Compound	Space group	Theory	Result
AuGaSe2	No. 5	DFT (PBEsol)	density 7.638 g/cm³; mean distance to the nearest neighbour 2.424 Å; lattice constant a 4.954 Å; lattice constant b 6.010 Å; lattice constant c 6.209 Å; β of the conventional cell 92.86 °
Ag2CdVTe4	I-42m	DFT (r2SCAN)	density 5.791 g/cm³; mean distance to the nearest neighbour 2.669 Å; lattice constant a 6.340 Å; lattice constant c 12.69 Å; mean distance from the V site to its 4 nearest neighbours 2.589 Å
ordered TiRhSb0.5As0.5	No. 115	DFT (r2SCAN)	density 7.718 g/cm³; mean distance to the nearest neighbour 2.581 Å; lattice constant a 4.229 Å; lattice constant c 5.995 Å; mean distance from the Sb site to its 4 nearest neighbours 2.625 Å
CuGa3P2Te2	No. 115	DFT (r2SCAN)	density 5.196 g/cm³; mean distance to the nearest neighbour 2.448 Å; lattice constant a 4.030 Å; lattice constant c 11.61 Å; mean distance from the Ga site to its 4 nearest neighbours 2.472 Å